Simulation summary

compound	symmetry	case	theory	remark	arsenic-75 quadrupolar coupling constant C$_Q$ [MHz]	net unpaired spin inside the atomic Voronoi polyhedron [electrons]
zinc-blende GaAs	F-43m	Si on Ga's site next to a vacancy of As, charge +1, spin 1/2, about Cs symmetry, nucleus: As with 1 Si at 2.39 Å and 3 Ga at 2.48 to 2.49 Å, 2.39 Å from the atom with the most spin, mean of 2 alike	PBEsol on HSE06 geometries	this charge is never the stable one	50.9	0.050